Calculated properties

Formula & Space group & System & Theory & Result \\
\hline
Zr2Ti3VO2 & Imm2, #44 & under uniaxial strain of -3.6% in the [010] direction & r2SCAN & longest distance from Zr to its first shell of neighbours 2.326 Å; mean transverse strain 0.818 % \\
HfZrPt2Ga4 & Amm2, #38 & under 8 GPa & r2SCAN & longest distance from Zr to its first shell of neighbours 3.504 Å; change in volume -4.491 % \\
ZrTiSe4 & P2/m & -3% biaxial strain in the (100) plane & rVV10 & longest distance from Zr to its first shell of neighbours 2.683 Å; strain normal to the (100) plane 2.123 % \\
Li2Ba2ZrS5 & C2/m, #12 & biaxially strained by -1% in the (001) plane & r2SCAN & longest distance from Zr to its first shell of neighbours 2.651 Å; strain normal to the (001) plane 0.934 % \\
ZrScRh10 & C2/m, #12 & under uniaxial strain of -2.25% in the [100] direction & r2SCAN & longest distance from Zr to its first shell of neighbours 2.825 Å; mean transverse strain 0.825 % \\
HfZrCoNi & Amm2, #38 & biaxially strained by -2% in the (001) plane & r2SCAN & longest distance from Zr to its first shell of neighbours 2.780 Å; strain normal to the (001) plane 2.436 % \\
ZrCoZn & Cmcm & +0.8% uniaxial strain along [001] & r2SCAN & longest distance from Zr to its first shell of neighbours 3.337 Å; mean transverse strain -0.249 % \\
monoclinic ZrO2 & - & under uniaxial strain of -2.4% in the [010] direction & r2SCAN & longest distance from Zr to its first shell of neighbours 2.279 Å; mean transverse strain 1.045 % \\
Ir6Zn3ZrAl2 & Immm, #71 & biaxially strained by +0.75% in the (100) plane & r2SCAN & longest distance from Zr to its first shell of neighbours 3.078 Å; strain normal to the (100) plane -0.613 % \\
Hf2ZrGa3 & Cmmm, #65 & biaxially strained by +2.25% in the (001) plane & r2SCAN & longest distance from Zr to its first shell of neighbours 3.082 Å; strain normal to the (001) plane -2.114 % \\
Zr5Mo & C2/m, #12 & biaxially strained by +2.4% in the (001) plane & r2SCAN & longest distance from Zr to its first shell of neighbours 3.615 Å; strain normal to the (001) plane -2.276 % \\
ZrTi3Si4 & Cm & -1% uniaxial strain along [100] & r2SCAN & longest distance from Zr to its first shell of neighbours 2.867 Å; mean transverse strain 0.259 % \\
ZrRhPdAu & Pmmm, #47 & under uniaxial strain of -0.8% in the [010] direction & r2SCAN & longest distance from Zr to its first shell of neighbours 2.911 Å; mean transverse strain 0.288 % \\
ZrSe5 & Cmcm, #63 & under uniaxial strain of -0.8% in the [001] direction & r2SCAN+D3(BJ) & longest distance from Zr to its first shell of neighbours 2.757 Å; mean transverse strain 0.136 % \\
ZrMo2O8 & C2/c & -1.5% uniaxial strain along [001] & r2SCAN & longest distance from Zr to its first shell of neighbours 2.278 Å; mean transverse strain 0.379 % \\
ZrTiTe4 & P2/m, #10 & under uniaxial strain of -3% in the [001] direction & r2SCAN+D3(BJ) & longest distance from Zr to its first shell of neighbours 2.876 Å; mean transverse strain 0.669 % \\